Computed values

aqueous reaction of H₃PO₄ with NbO(OH)₂-NHNbO(OH)₂ (a model cluster for the oxidised surface of niobium nitride) that breaks the Nb–N bond, 3 additional explicit water molecules, 1 M etchant, pathway in which the metal first binds the incoming group by ωB97M-V/SMD//B3LYP-D4 (remark: this method missed its lab check; includes the metal's uptake of water; the metal may hold too few waters; forms with a further bridge, which can be much lower, were left out) -> relative free energy of the product complex (PC) at 25 °C, with the sum of the isolated reactants set to zero -153.8 kJ/mol
vacuum-separated HfO₂ (010) slab containing 6 cation planes and constructed from the non-centrosymmetric orthorhombic structure (space group Pca2_1), polar axis c, 2×1 cell, bare, doped with 2 N for O and 1 O vacancy per 53 Å² cell, dopants in the outermost cation layer at the face with the higher vacuum level before doping by r2SCAN on r2SCAN+rVV10 geometries (remark: the same calculation in r2SCAN+rVV10 missed its lab check; the doped film is only metastable with the dopants in the middle; includes a rearrangement of a face with the dopants in the middle) -> dopant E_seg vs. mid-film position (favorable if negative) -0.122 eV per N
MoO₂Br₂(ads) → MoOBr₂(ads) + O(ads) on Si-terminated tetragonal MoSi₂(112), CH₃-precovered at 6.5 nm⁻², slab area 1.24 × 10⁻¹⁴ cm² per cell by harmonic transition-state theory on rev-vdW-DF2 (remark: this method missed its lab check on clean surfaces' barriers; the layer has a lower arrangement that the search missed; the saddle has no imaginary mode on a rigid slab; the surface itself rearranges; the layer rearranges into a higher form than its reference, and a lower one may exist; may include a further rebuilding of the surface; may be too fast, as any rise to the separated fragments isn't counted) -> log10(sr) at 300 °C, with sr the reactive sticking coefficient without blocking by the layer 0.0
4H-silicon carbide, H-Si pair (Hᵢ–Si_C), k-type C site, M = 1 μB (q = 0), M = 0 μB (q = -1), metastable structure at q = 0 by HISS (remark: one charge is never the lowest (negative U)) -> generalized coordinate change ΔQ, charge states 0/-1 0.84 amu^½ Å, peak atomic displacement for the 0/-1 charge-state pair 0.10 Å
initially bare hexagonal La2O3(0001), after replacing 5.8 O per nm² by 2 Br each, 1.20 nm² cell by r2SCAN+rVV10 (remark: a rebuilt layer, which a real surface needn't reach) -> valence-band maximum (VBM) of the upper half-slab on the absolute vacuum scale -7.29 eV, LUMO energy of the top half of the slab with respect to the vacuum level -2.98 eV
O vacancy with added N near the amorphous HfO₂/amorphous In₃GaZn₂O₈ interface, at a depth of 0.5 Å in amorphous In₃GaZn₂O₈ from interface 1 by r²SCAN (remark: one site in one model; a metastable level in HSE06; the glass itself may hold the carrier; the defect moves or rebonds away from this site; includes a wider rearrangement of the stack; the same calculation in HSE06 missed its lab check) -> ε(+3/+2) − E_VBM, a-In₃GaZn₂O₈ 0.89 eV
CuInP₂S₆-type monolayer of CuBiP₂S₆, dipole-up state, relaxation started from a polar geometry by r²SCAN (remark: not checked against measurements; another form is lower than the polar one) -> valence band maximum with respect to the top-surface vacuum level -6.068 eV, energy of the conduction band bottom with the top-side vacuum level set to zero -3.720 eV
reaction Si₃H₈* → SiH₃SiH₂SiH₂* + H* on Ru/Si-terminated CsCl-type RuSi(110) precovered with 7.2 Cl per nm², slab area 0.97 × 10⁻¹⁴ cm² per cell by harmonic transition-state theory on optB88-vdW//rev-vdW-DF2 (remark: the same calculation in rev-vdW-DF2 missed its lab check on clean surfaces' barriers; the surface itself rearranges; the layer rearranges into a higher form than its reference, and a lower one may exist; it may split as it lands; the barrier may be too high, as the path starts above the reactants' lowest state; the saddle has no imaginary mode on a rigid slab; the saddle is mainly another motion than the bond's breaking) -> 200 °C forward rate constant, log10(k/s⁻¹) 0.9, 300 °C forward rate constant, log10(k/s⁻¹) 3.0, 400 °C forward rate constant, log10(k/s⁻¹) 4.5